Computed values

## AlBN₂, oxygen at the nitrogen position (next to 2 B) in a sheet, 1/16 substitution
HSE06 results
calculated maximum bandgap in the neighbourhood of the Fermi energy: 4.033 eV
calculated highest occupied to lowest unoccupied eigenvalue gap: 0.209 eV
max. atomic spin moment m_s: 0.027 Bohr magnetons

## α-BiB₃O₆ in C2, No. 5, neutral oxygen vacancy (site 2 of 3), supercell size: 30 atoms
GGA-PBE results
mean outward relaxation of the nearest neighbours around the defect: -0.076 Å
maximum atomic displacement in the host lattice: 0.549 Å

## ScIn₂Cu₃O₆ in C2/m, No. 12, (010) facet, t_film = 14.8 Å
r2SCAN+D3(BJ)-ATM results
ionisation energy: 4.28 eV

## BiI3-type VBr₃
optB88-vdW results
magnetic moment: 0.50 Bohr magnetons per atom

## GeBiSbTe₄, ultrathin sheet
HSE06 results
remark: doubtful
E_vac − E_CBM: 4.93 eV

## YSc₂N₃ in I4/mmm, No. 139
SevenNet-l3i5 (machine-learned potential) results
C44: 125.6 GPa

## InOBr in Pmmn, No. 59, ultrathin sheet, layer count 2
r2SCAN+rVV10 results
remark: doubtful
harmonic mean of the directional hole effective masses: 1.305 mₑ

## LaNiBN in P4/nmm, Zn substituting for Ni, 1 in 8
LDA results
energy of substitution: 1.25 eV

## CdZnO2 in P-4m2
SevenNet-0 (machine-learned potential) results
C44: 40.68 GPa
Poisson's ratio (Voigt–Reuss–Hill average): 0.387
longitudinal sound speed in the polycrystalline material: 5.001 km s⁻¹
transverse sound velocity v_t of the polycrystalline aggregate: 2.150 km s⁻¹
Debye temperature derived from elastic moduli: 296.0 K

## ordered In₀.₅Al₀.₅GaO₃ in R3, No. 146
LDA results
remark: doubtful: it includes the strain energy of another functional's geometry
energy of mixing ΔE_mix (reference states: InAl₃O₆ and InGa₃O₆, both in space group R3): 3.042 meV per atom

## Ti4NiAl11 in P4mm, neutral Al vacancy (site 7 of 7), 32-atom cell, from the pure elements
GGA-PBE results
defect formation energy: 1.94 eV

## TaNbN in P3m1, No. 156, selenium at the nitrogen position, 1/9 substitution
SCAN results
remark: doubtful: it includes the strain energy of another functional's geometry
energy of substitution: 4.71 eV

## GaSe in P6₃/mmc, No. 194
GGA-PBE results
average DOS within approximately ±0.2 eV of the Fermi level: 0.300 states/eV per atom

## Be₃Ga in P6̄m2, No. 187, neutral gallium vacancy, supercell size: 48 atoms
GGA-PBEsol results
average DOS within approximately ±0.4 eV of the Fermi level: 0.224 states/eV per atom

## SnGeS4 in P2/m
PET-MAD-S 1.6+D3(BJ) (machine-learned potential) results
G_H: 22.21 GPa
VRH-averaged elastic modulus E: 56.58 GPa
Poisson's ratio (Voigt–Reuss–Hill average): 0.274

## ordered BiSbS₀.₅Te₀.₅Se₂ in Cm, No. 8
PBE+D3(BJ) results
energy of mixing ΔE_mix (reference states: Bi₂Sb₂STe₅ and Bi₂Sb₂SSe₅, both in space group C2/m): 2.137 meV per atom